trigonal AgZn7Al4 in P-3m1 by r²SCAN → field gradient Vzz (Ag) 2.31 ×10²¹ V/m², field gradient's asymmetry (Ag) 0.00
tetragonal Ga4SnSb2Te in I-42m by r2SCAN+rVV10 shifted to the HSE06 gap → refractive index at 589 nm (across c) 5.00, refractive index at 589 nm (along c) 4.92
triclinic C26H28CoN6O8 in P-1 by r2SCAN+rVV10 → Curie Weiss temperature -0.087 K
tetragonal Cr2Ni9Sb in P4/mmm by r²SCAN → electrons per atom (filled shells, Cr 3d) 5.1, band centre from the Fermi level (filled shells, Cr 3d) -2.33 eV, electrons per atom (filled shells, Ni 3d) 8.9, band centre from the Fermi level (filled shells, Ni 3d) -2.04 eV, electrons per atom (filled shells, Sb 5s) 1.6, band centre from the Fermi level (filled shells, Sb 5s) -11.06 eV